DFT results

crystal  space group  system  functional  median velocity of phonons carrying heat along the worst-conducting direction [km s⁻¹]  median lifetime of heat-carrying phonons along the direction of lowest thermal conductivity [ps]
tetragonal TlSe  I4/mcm  at 300 K  r2SCAN+rVV10  0.68  4.7